{"compound": "(0 1 0) IrCo2Al surface", "space_group": "No. 71", "system": "8.2 Å slab", "method": "DFT-PBEsol", "workfunction [eV]": 4.9}
{"compound": "Nb (columbium)", "system": "(0 0 1)-oriented surface, 6.6 Å slab", "method": "optB86b-vdW", "workfunction [eV]": 3.9, "measured": "work function 4.02 eV (bcc, single crystal, (001) face)"}
{"compound": "(1 1 0) rocksalt lanthanum monoarsenide surface", "system": "19.7 Å slab", "method": "PW91", "workfunction [eV]": 3.4}
{"compound": "Ti3CN2", "space_group": "P-3m1", "system": "(10-10) surface, 5.2 Å film", "method": "DFT (LDA)", "workfunction [eV]": 4.1}